DFT results

L10 MnAl, +1% uniaxial strain along [100] / r2SCAN meta-GGA / volume: 13.5 Å³ per atom
La4S2TeSeH4 (C2/m), -1.5% biaxial strain in the (010) plane / SevenNet-0 (machine-learned potential) / volume: 19.2 Å³ per atom